crystal; symmetry; case; theory; product ρλ of resistivity and mean free path (constant mean free path, along a) [×10⁻¹⁶ Ω m²]; product ρλ of resistivity and mean free path (constant mean free path, along c) [×10⁻¹⁶ Ω m²]; product ρλ of resistivity and mean free path (constant mean free path, from the conductivity's mean over directions) [×10⁻¹⁶ Ω m²]
tetragonal Mo5Si3; I4/mcm; r2SCAN structure; hybrid DFT (HSE06); 16.3; 19.6; 17.3
Ta-Ga compound Ta₆Ga₅; No. 194; crystal structure from r2SCAN; DFT-PBEsol; 24.5; 16.7; 21.2